Compound & Symmetry & Method & Cu quadrupolar coupling magnitude [MHz] & Highest Cu NQR frequency [MHz] & Electric field gradient V$_{zz}$ at Zn [×10²¹ V/m²] & Quadrupole asymmetry parameter for zinc & Zn quadrupolar coupling magnitude [MHz] & Highest Zn NQR frequency [MHz] \\
\hline
LaCuZnAs2 & P3m1 & DFT (r2SCAN) & 12.2 & 6.08 & -0.88 & 0.00 & 2.59 & 0.776 \\